{"formula": "C at an interstitial site near the interface between (11-20)-oriented 4H-SiC and its SiO2 overlayer", "case": "6.3 Å from interface 2 inside 4H-SiC, 1 C + 2 Si bonds in charge state +2, 1 C + 3 Si in charge state -2", "xc": "hybrid DFT (HSE06)", "remark": "one site in one model; this method missed its lab check", "(+1/0) charge transition level above the VBM of amorphous SiO2 [eV]": 3.73, "(+1/0) charge transition level below the CBM of amorphous SiO2 [eV]": 3.74, "0/-1 trap level above the valence band edge of 4H-SiC [eV]": 2.34, "E_C − E(0/-1) for 4H-SiC [eV]": 0.79, "(0/-1) charge transition level above the VBM of amorphous SiO2 [eV]": 4.48, "(0/-1) charge transition level below the CBM of amorphous SiO2 [eV]": 3.00}